Simulation summary

[r2SCAN ΔSCF] non-crystalline In-Ga oxide of metal composition In:Ga = 1:5, Ga atom (neighbours O at 1.76, 1.83 and 1.92 Å; H at 1.67 Å; nearest metal Ga at 3.07 Å; 1.67 Å from the defect) at an O vacancy holding one H (charge +1; as H on metal; the missing O was bonded to 1 In and 2 Ga; nearest metals Ga at 1.6 Å, Ga at 2.0 Å, In at 2.5 Å, Ga at 3.3 Å and Ga at 3.6 Å) (remark: not checked against measurements; a learned potential made the glass; without the cell's charged background, about 0.2 eV higher per unit of positive charge): Ga 2p XPS binding energy shift vs. the mean over Ga atoms in the defect-free film = -0.13 eV
[r2SCAN ΔSCF] non-crystalline Ga-Zn oxide of metal composition Ga:Zn = 5:1, metal with a share of the trapped electrons at an O vacancy holding one H (charge -1; with two electrons trapped on metals) (remark: not checked against measurements; a learned potential made the glass; without the cell's charged background, about 0.2 eV higher per unit of positive charge; some sites include a lasting rearrangement of the glass): Ga 2p ⟨ΔEb⟩ over 52 Ga sites (zero at the mean Ga binding energy of the film without defects) = -0.57 eV, lower end of the range of Ga 2p binding-energy shifts ΔEb at 52 Ga sites (zero at the Ga mean of the film without defects) = -1.12 eV, highest Ga 2p core-level shift among 52 Ga sites, relative to the mean Ga 2p binding energy of the defect-free film = -0.21 eV, Ga 2p core-level shift (CLS) averaged over the 38 sites with 3 O as bonded neighbours and referenced to the mean Ga binding energy in the defect-free film = -0.57 eV, Ga 2p core-level binding energy shift relative to the Ga average in the defect-free film, averaged over the 7 sites bonded to 3 O and 1 H = -0.50 eV, Ga 2p core-level shift (CLS) averaged over the 5 sites with 4 O as bonded neighbours and referenced to the mean Ga binding energy in the defect-free film = -0.62 eV
[r2SCAN ΔSCF on HSE06 geometries] SiO2/GaN (polar faces), Ga atom (bonded to 3 N at 1.96 to 2.00 Å; 0.0 Å from the defect's centre; 0.7 Å into the GaN from the interface at the Ga face (0001) of GaN) at a Ga dangling bond (backed by three N) (charge 0; spin moment 1 μB; 0.7 Å into the GaN from the interface at the Ga face (0001) of GaN) in a stack (remark: atoms' shifts narrowly missed their lab check; one small model of the interface; the mean of any spin-split line): Ga 2p core-level shift relative to the mean binding energy inside defect-free GaN = -0.47 eV
[LAK ΔSCF on r2SCAN geometries] a-InGaZnO (In:Ga:Zn = 2:3:1), Ga atom (neighbours O at 1.84, 1.84 and 1.85 Å; H at 1.62 Å; nearest metal Ga at 3.11 Å; 1.62 Å from the defect) at an O vacancy holding one H (charge +1; as H on metal; the missing O was bonded to 1 In and 2 Ga; nearest metals Ga at 1.8 Å, In at 2.2 Å, Ga at 2.5 Å, Ga at 3.4 Å and Ga at 3.8 Å) (remark: not checked against measurements; a learned potential made the glass; without the cell's charged background, about 0.2 eV higher per unit of positive charge): Ga 2p XPS binding energy shift vs. the mean over Ga atoms in the defect-free film = -0.19 eV
[r2SCAN ΔSCF] amorphous Ga2O3, Ga atom (with a share of the trapped electrons; neighbours O at 1.86, 1.87, 2.03 and 2.28 Å; nearest metal Ga at 2.40 Å; 3.0 Å from the defect) at interstitial H (charge -1; as a hydroxyl; nearest metals Ga at 2.3 Å, Ga at 2.3 Å, Ga at 2.4 Å, Ga at 2.5 Å and Ga at 2.9 Å) (remark: not checked against measurements; a learned potential made the glass; metals trap two of the electrons; includes a lasting rearrangement of the glass; without the cell's charged background, about 0.2 eV higher per unit of positive charge): Ga 2p XPS binding energy shift vs. the mean over Ga atoms in the defect-free film = -0.62 eV
[r2SCAN ΔSCF] non-crystalline Ga-Zn oxide of metal composition Ga:Zn = 1:2, nearest metal to an H on metal at an O vacancy holding one H (charge +1) (remark: not checked against measurements; a learned potential made the glass; without the cell's charged background, about 0.2 eV higher per unit of positive charge; some sites include a lasting rearrangement of the glass): Ga 2p ⟨ΔEb⟩ over 16 Ga sites (zero at the mean Ga binding energy of the film without defects) = 0.25 eV, lower end of the range of Ga 2p binding-energy shifts ΔEb at 16 Ga sites (zero at the Ga mean of the film without defects) = -0.12 eV, highest Ga 2p core-level shift among 16 Ga sites, relative to the mean Ga 2p binding energy of the defect-free film = 0.65 eV, Ga 2p core-level binding energy shift relative to the Ga average in the defect-free film, averaged over the 13 sites bonded to 3 O and 1 H = 0.25 eV, Ga 2p core-level binding energy shift relative to the Ga average in the defect-free film, averaged over the 3 sites bonded to 4 O and 1 H = 0.22 eV, Zn 2p ⟨ΔEb⟩ over 5 Zn sites (zero at the mean Zn binding energy of the film without defects) = 0.27 eV
[HSE06 ΔSCF on r2SCAN geometries] non-crystalline Ga-Zn oxide of metal composition Ga:Zn = 1:1, Ga atom (with a share of the trapped electrons; neighbours O at 1.88, 1.90 and 1.91 Å; nearest metal Ga at 2.41 Å; 4.21 Å from the defect) at interstitial H (charge -1; as a hydroxyl; nearest metals Zn at 2.2 Å, Zn at 2.5 Å, Ga at 2.7 Å, Ga at 2.8 Å and Ga at 3.0 Å) (remark: not checked against measurements; a learned potential made the glass; metals trap two of the electrons; without the cell's charged background, about 0.2 eV higher per unit of positive charge): Ga 2p XPS binding energy shift vs. the mean over Ga atoms in the defect-free film = -0.86 eV
[HSE06 ΔSCF on r2SCAN geometries] a-InGaZnO (In:Ga:Zn = 1:1:2), Ga atom (with a share of the trapped electrons; neighbours O at 1.85 and 1.86 Å; nearest metal In at 2.76 Å; 2.73 Å from the defect) at an O vacancy (charge 0; the missing O was bonded to 1 In and 2 Zn; nearest metals Zn at 1.9 Å, Zn at 2.0 Å, Ga at 2.7 Å, In at 2.7 Å and Zn at 3.5 Å) (remark: not checked against measurements; a learned potential made the glass): Ga 2p XPS binding energy shift vs. the mean over Ga atoms in the defect-free film = 0.15 eV
[HSE06 ΔSCF on r2SCAN geometries] cubic gallium phosphide, Ge incorporated on the P sublattice, charge -1, atom: Ga with 1 Ge at 2.37 Å and 3 P at 2.37 Å, 2.4 Å from the defect (remark: such values missed their lab check, which had only other elements; one k-point can split like atoms by about 0.3 eV): Ga 2p core-level shift relative to the perfect crystal = -0.75 eV
[LAK ΔSCF on r2SCAN geometries] non-crystalline Ga-Zn oxide of metal composition Ga:Zn = 2:1, Ga atom (with a share of the trapped electrons; neighbours O at 1.89, 1.91 and 1.94 Å; nearest metal Ga at 2.72 Å; 1.71 Å from the defect) at an O vacancy (charge 0; the missing O was bonded to 2 Ga and 1 Zn; nearest metals Ga at 1.5 Å, Ga at 1.7 Å, Zn at 2.6 Å, Zn at 3.2 Å and Ga at 3.6 Å) (remark: not checked against measurements; a learned potential made the glass): Ga 2p XPS binding energy shift vs. the mean over Ga atoms in the defect-free film = -0.01 eV
[r2SCAN ΔSCF] amorphous In-Ga-Zn oxide (In:Ga:Zn = 1:2:1), Ga atom (neighbours O at 1.78, 1.85, 1.86 and 2.10 Å; nearest metal Zn at 2.91 Å; 2.61 Å from the defect) at an O vacancy (charge +2; the missing O was bonded to 1 In, 1 Ga and 1 Zn; nearest metals In at 2.1 Å, Zn at 2.3 Å, Ga at 2.6 Å, Ga at 3.7 Å and Ga at 3.9 Å) (remark: not checked against measurements; a learned potential made the glass; without the cell's charged background, about 0.2 eV higher per unit of positive charge): Ga 2p XPS binding energy shift vs. the mean over Ga atoms in the defect-free film = 0.43 eV
[LAK ΔSCF on r2SCAN geometries] a-InGaZnO (In:Ga:Zn = 10:1:1), Ga atom (neighbours O at 1.87, 1.88, 1.96 and 1.98 Å; H at 1.79 Å; nearest metal Zn at 3.01 Å; 1.79 Å from the defect) at an O vacancy holding one H (charge +1; as H on metal; the missing O was bonded to 1 In, 1 Ga and 1 Zn; nearest metals Ga at 1.8 Å, Zn at 2.0 Å, In at 2.2 Å, In at 3.3 Å and In at 3.7 Å) (remark: not checked against measurements; a learned potential made the glass; the structure isn't a minimum in HSE06; without the cell's charged background, about 0.2 eV higher per unit of positive charge): Ga 2p XPS binding energy shift vs. the mean over Ga atoms in the defect-free film = -0.01 eV
[HSE06 ΔSCF on r2SCAN geometries] wurtzite aluminum nitride [P6_3mc], Ga incorporated on the Al sublattice neighboring a N self-interstitial, charge +3, atom: Ga with 3 N at 1.86 to 1.87 Å, part of the defect (remark: such values missed their lab check, which had only other elements): Ga 2p core-level binding energy shift relative to substitutional Ga on the Al site in charge state 0 = 2.39 eV
[LAK ΔSCF on r2SCAN geometries] non-crystalline In-Ga oxide of metal composition In:Ga = 2:1, Ga atom (neighbours O at 1.84, 1.88, 1.88 and 1.91 Å; nearest metal In at 3.17 Å), defect-free, quenched sample 6 (remark: not checked against measurements; a learned potential made the glass): Ga 2p XPS binding energy shift vs. the mean over Ga atoms in the defect-free film = 0.01 eV
[HSE06 ΔSCF on r2SCAN geometries] amorphous Ga-Zn oxide (Ga:Zn = 1:5), Ga atom (neighbours O at 1.87, 1.90, 1.91, 1.92 and 2.30 Å; nearest metal Zn at 2.75 Å), defect-free, quenched sample 7 (remark: not checked against measurements; a learned potential made the glass): Ga 2p XPS binding energy shift vs. the mean over Ga atoms in the defect-free film = 0.18 eV
[HSE06 ΔSCF on r2SCAN geometries] a-InGaZnO (In:Ga:Zn = 4:2:3), nearest metal to an H on metal at an O vacancy holding one H (charge -1; with two electrons trapped on metals) (remark: not checked against measurements; a learned potential made the glass; without the cell's charged background, about 0.2 eV higher per unit of positive charge; some sites may ionize in a larger cell; some sites include a lasting rearrangement of the glass; most sites are probably less stable than at charge +1): Ga 2p ⟨ΔEb⟩ over 8 Ga sites (zero at the mean Ga binding energy of the film without defects) = 0.04 eV, lower end of the range of Ga 2p binding-energy shifts ΔEb at 8 Ga sites (zero at the Ga mean of the film without defects) = -0.57 eV, highest Ga 2p core-level shift among 8 Ga sites, relative to the mean Ga 2p binding energy of the defect-free film = 0.22 eV
[LAK ΔSCF on r2SCAN geometries] low-density a-InGaZnO4 (ρ = 5.24 g/cm³), Ga atom (with a share of the trapped electrons; neighbours O at 1.88, 1.90 and 1.91 Å; nearest metal Ga at 2.56 Å; 1.63 Å from the defect) at an O vacancy with one H 2.8 Å away (charge -1; as H on metal; the missing O was bonded to 2 Ga and 2 Zn; the metals nearest to the vacant site are Ga at 1.5 Å, Ga at 1.6 Å, Zn at 2.5 Å, Zn at 2.8 Å and Ga at 3.6 Å) (remark: not checked against measurements; a learned potential made the glass; metals trap two of the electrons, and in HSE06 such forms are almost never as stable as charge +1; without the cell's charged background, about 0.2 eV higher per unit of positive charge): Ga 2p XPS binding energy shift vs. the mean over Ga atoms in the defect-free film = -0.39 eV
[HSE06 ΔSCF on r2SCAN geometries] a-InGaZnO (In:Ga:Zn = 3:1:1), Ga atom (with a share of the trapped electrons; neighbours O at 1.82, 1.87 and 1.94 Å; nearest metal In at 2.59 Å; 2.11 Å from the defect) at an O vacancy holding one H (charge -1; as H on metal; the missing O was bonded to 2 In, 1 Ga and 1 Zn; nearest metals Zn at 2.0 Å, Ga at 2.1 Å, In at 2.3 Å, In at 2.5 Å and In at 3.2 Å) (remark: not checked against measurements; a learned potential made the glass; it may ionize in a larger cell; metals trap two of the electrons, and in HSE06 such forms are almost never as stable as charge +1; without the cell's charged background, about 0.2 eV higher per unit of positive charge): Ga 2p XPS binding energy shift vs. the mean over Ga atoms in the defect-free film = -1.00 eV
[LAK ΔSCF on r2SCAN geometries] amorphous In-Ga oxide (In:Ga = 1:1), Ga atom (with a share of the trapped electrons; neighbours O at 1.88, 1.88 and 1.94 Å; nearest metal In at 2.67 Å; 1.5 Å from the defect) at an O vacancy (charge 0; the missing O was bonded to 1 In and 2 Ga; nearest metals Ga at 1.5 Å, In at 1.6 Å, Ga at 2.6 Å, Ga at 3.3 Å and In at 3.4 Å) (remark: not checked against measurements; a learned potential made the glass): Ga 2p XPS binding energy shift vs. the mean over Ga atoms in the defect-free film = -0.24 eV
[LAK ΔSCF on r2SCAN geometries] a-InGaZnO (In:Ga:Zn = 1:3:6), Ga atom (neighbours O at 1.82, 1.88, 1.89 and 1.89 Å; nearest metal Ga at 3.02 Å; 2.87 Å from the defect) at interstitial H (charge +1; as a hydroxyl; nearest metals Ga at 2.4 Å, Ga at 2.5 Å, Zn at 2.6 Å, Zn at 2.7 Å and Ga at 2.9 Å) (remark: not checked against measurements; a learned potential made the glass; without the cell's charged background, about 0.2 eV higher per unit of positive charge): Ga 2p XPS binding energy shift vs. the mean over Ga atoms in the defect-free film = 0.25 eV
[HSE06 ΔSCF] Al2O3 on Ga-terminated GaAs(001), Ga atom (bonded to 1 O at 1.85 Å and 2 As at 2.35 to 2.40 Å; 0.0 Å from the defect's centre; 1.1 Å into the GaAs from the interface) at a Ga dangling bond (backed by two As and one O) (charge +1; 1.1 Å into the GaAs from the interface) in a stack (remark: atoms' shifts narrowly missed their lab check; one small model of the interface): Ga 2p core-level shift relative to the same atom in the defect-free structure = 1.12 eV
[r2SCAN ΔSCF] amorphous In-Ga oxide (In:Ga = 1:2), Ga atom (neighbours O at 1.81, 1.83, 1.83 and 1.85 Å; nearest metal Ga at 2.99 Å; 2.44 Å from the defect) at interstitial H (charge +1; as a hydroxyl; nearest metals Ga at 2.4 Å, In at 2.6 Å, In at 2.7 Å, In at 3.0 Å and Ga at 3.1 Å) (remark: not checked against measurements; a learned potential made the glass; without the cell's charged background, about 0.2 eV higher per unit of positive charge): Ga 2p XPS binding energy shift vs. the mean over Ga atoms in the defect-free film = 0.63 eV
[r2SCAN ΔSCF] a-InGaZnO (In:Ga:Zn = 3:1:2), metal atom (of those within 4 Å) whose 1s level changes most at interstitial H (charge +1) (remark: not checked against measurements; a learned potential made the glass; without the cell's charged background, about 0.2 eV higher per unit of positive charge; some sites aren't minima in HSE06; some sites include a lasting rearrangement of the glass): Ga 2p ⟨ΔEb⟩ over 7 Ga sites (zero at the mean Ga binding energy of the film without defects) = -0.01 eV, lower end of the range of Ga 2p binding-energy shifts ΔEb at 7 Ga sites (zero at the Ga mean of the film without defects) = -0.48 eV, highest Ga 2p core-level shift among 7 Ga sites, relative to the mean Ga 2p binding energy of the defect-free film = 0.56 eV, Ga 2p core-level shift (CLS) averaged over the 4 sites with 4 O as bonded neighbours and referenced to the mean Ga binding energy in the defect-free film = 0.01 eV, Ga 2p core-level shift (CLS) averaged over the 3 sites with 5 O as bonded neighbours and referenced to the mean Ga binding energy in the defect-free film = -0.04 eV, In 3d ⟨ΔEb⟩ over 11 In sites (zero at the mean In binding energy of the film without defects) = 0.14 eV
[r2SCAN ΔSCF] a-InGaZnO (In:Ga:Zn = 3:2:1), Ga atom (neighbours O at 1.84, 1.85 and 1.93 Å; H at 1.57 Å; nearest metal In at 2.98 Å; 1.57 Å from the defect) at an O vacancy holding one H (charge +1; as H on metal; the missing O was bonded to 1 In and 2 Ga; nearest metals Ga at 1.7 Å, Ga at 2.1 Å, In at 2.5 Å, Ga at 3.0 Å and Zn at 3.6 Å) (remark: not checked against measurements; a learned potential made the glass; without the cell's charged background, about 0.2 eV higher per unit of positive charge): Ga 2p XPS binding energy shift vs. the mean over Ga atoms in the defect-free film = -0.28 eV
[HSE06 ΔSCF] Al2O3 on Al0.25Ga0.75N(0001), Ga atom (bonded to 1 H at 1.66 Å, 3 N at 1.97 to 2.04 Å and 1 O at 2.01 Å; bonded to the added H; 0.8 Å into the Al0.25Ga0.75N from the interface at the Ga face (0001) of Al0.25Ga0.75N) at interstitial H (charge -1; 0.3 Å into the amorphous Al2O3 from the interface at the Ga face (0001) of Al0.25Ga0.75N) in a stack (remark: atoms' shifts narrowly missed their lab check; one small model of the interface; the glass has partly ordered): Ga 2p core-level shift relative to the mean binding energy inside defect-free Al0.25Ga0.75N = -0.36 eV
[PBEsol ΔSCF on HSE06 geometries] amorphous HfO2 on amorphous InGaZnO4, Ga atom (bonded to 3 O at 1.91 to 2.00 Å and 1 In at 2.96 Å; 1.6 Å from the defect's centre; 6.6 Å into the amorphous InGaZnO4 from the other interface) at an O vacancy (charge 0; 6.5 Å into the amorphous InGaZnO4 from the interface) in a stack (remark: atoms' shifts narrowly missed their lab check; one small model of the interface): Ga 2p XPS peak shift toward higher binding energy from the average position inside the amorphous InGaZnO4 before the defect is introduced = -0.12 eV, Ga 2p binding energy shift due to initial-state effects, relative to the line averaged over the interior of the amorphous InGaZnO4 before the defect is introduced = 0.50 eV, core-hole screening part of the gallium 2p XPS peak shift from the mean position inside the defect-free amorphous InGaZnO4 layer = -0.62 eV
[LAK ΔSCF on r2SCAN geometries] a-InGaZnO (In:Ga:Zn = 2:1:1), metal atom (of those within 4 Å) whose 1s level changes most at an O vacancy (charge +2) (remark: not checked against measurements; a learned potential made the glass; without the cell's charged background, about 0.2 eV higher per unit of positive charge; most sites include a lasting rearrangement of the glass): Ga 2p ⟨ΔEb⟩ over 5 Ga sites (zero at the mean Ga binding energy of the film without defects) = 0.39 eV, lower end of the range of Ga 2p binding-energy shifts ΔEb at 5 Ga sites (zero at the Ga mean of the film without defects) = -0.16 eV, highest Ga 2p core-level shift among 5 Ga sites, relative to the mean Ga 2p binding energy of the defect-free film = 0.96 eV
[HSE06 ΔSCF on r2SCAN geometries] zinc-blende gallium arsenide [F-43m], Si incorporated on the As sublattice neighboring Te incorporated on the As sublattice, charge 0, atom: Ga with 1 Si at 2.36 Å, 2 As at 2.44 Å and 1 Te at 2.71 Å, 2.4 Å from the defect (remark: such values missed their lab check, which had only other elements; one k-point can split like atoms by about 0.3 eV): Ga 2p core-level shift relative to the perfect crystal = -0.14 eV
[r2SCAN ΔSCF] amorphous In-Ga oxide (In:Ga = 3:1), Ga atom (neighbours O at 1.89, 1.91, 1.94 and 2.05 Å; H at 1.65 Å; nearest metal In at 3.15 Å; 1.65 Å from the defect) at an O vacancy holding two H (charge 0; as two H on metals; the missing O was bonded to 3 In and 1 Ga; nearest metals Ga at 2.1 Å, In at 2.2 Å, In at 2.2 Å, In at 2.3 Å and In at 3.6 Å) (remark: not checked against measurements; a learned potential made the glass): Ga 2p XPS binding energy shift vs. the mean over Ga atoms in the defect-free film = 0.04 eV
[PBEsol ΔSCF on r2SCAN geometries] wurtzite gallium nitride [P6_3mc], As incorporated on the N sublattice neighboring Li incorporated on the Ga sublattice, charge 0, atom: Ga with 3 N at 1.93 to 1.94 Å and 1 As at 2.34 Å, 2.3 Å from the defect (remark: such values missed their lab check, which had only other elements; HSE06 may give another structure): Ga 2p core-level shift relative to the perfect crystal = -0.09 eV
[r2SCAN ΔSCF on HSE06 geometries] SiO2 on InGaZnO4 (both amorphous, model 2), Ga atom (bonded to 3 O at 1.78 to 1.83 Å and 1 Cl at 2.26 Å; bonded to the added Cl; 6.3 Å into the amorphous InGaZnO4 from the interface) at an O vacancy with added Cl (charge +1; 6.4 Å into the amorphous InGaZnO4 from the interface) in a stack (remark: atoms' shifts narrowly missed their lab check; one small model of the interface; includes a wider rearrangement of the stack): Ga 2p XPS peak shift toward higher binding energy from the average position inside the amorphous InGaZnO4 before the defect is introduced = 0.27 eV
[r2SCAN ΔSCF] a-InGaZnO (In:Ga:Zn = 1:4:1), Ga atom (neighbours O at 1.83, 1.83, 1.86 and 1.97 Å; nearest metal Zn at 3.08 Å; 2.37 Å from the defect) at interstitial H (charge +1; as a hydroxyl; nearest metals Ga at 2.4 Å, Ga at 2.4 Å, Ga at 2.7 Å, In at 3.1 Å and Ga at 3.1 Å) (remark: not checked against measurements; a learned potential made the glass; without the cell's charged background, about 0.2 eV higher per unit of positive charge): Ga 2p XPS binding energy shift vs. the mean over Ga atoms in the defect-free film = 0.37 eV